Calculated properties

According to r2SCAN, CsP4N7 (#62) has a CBM effective mass of 0.92 m_0.
According to r2SCAN, Y2Ag7 (#63) has a resistivity × MFP, worst axis of 23.2 ×10⁻¹⁶ Ω m².
According to r2SCAN, ScIrPtSn (F-43m) has a DOS at the Fermi level of 0.58 per eV per atom.
According to r2SCAN, Mn3IrGe (#198) has a bulk modulus B of 136 GPa.
According to r2SCAN+rVV10 shifted to the HSE06 gap, La3AuSnSe7 (#173) has a computed absorption onset relative to the band gap of 0.31 eV, an optical absorption edge at 10 μm⁻¹ (direct transitions only) of 2.72 eV, a 589 nm absorption coefficient due to k-conserving transitions of 0.00 per μm and a maximum theoretical PV efficiency for a 0.5-micrometer-thick absorber (direct absorption only) of 11.9 %.
According to r2SCAN, SrPt2InSn (#129) has an unscreened Drude ħω_p of 4.88 eV, an unscreened plasma energy (minimum over polarisation directions) of 4.09 eV, a lowest plasmon frequency of 11.86 eV, a LSPR quality factor −ε′/ε″ (λ = 633 nm) of 0.64, a solar absorptance of an opaque sample of 34 % and a visible light transmittance of a 10 nm film of 37 %.
At the HSE06 level, MgCdS2 (Pna21) shows a computed energy gap of 3.32 eV.
At the r2SCAN level, Ca5Ta4O15 (#165) shows a B of 154 GPa.
At the r2SCAN level, Hf2Fe9Al8 (#166) shows a Hf spin moment magnitude (with SOC) of 0.18 μB.
According to r2SCAN, BaCa6Mg6 (#71) has a shortest Mg–Mg distance of 3.30 Å, a minimum Ca–Mg interatomic distance of 3.44 Å, a shortest Ca–Ca distance of 3.51 Å and a minimum Ba–Ca interatomic distance of 3.95 Å.
At the r2SCAN level, Rb3Y2(BO3)3 (#33) shows a minimum B–O interatomic distance of 1.35 Å, a minimum Y–O interatomic distance of 2.18 Å and a minimum Rb–O interatomic distance of 2.72 Å.
According to r2SCAN, CrAl2 (#62) has a net magnetic moment μ of 0.00 μ_B/atom.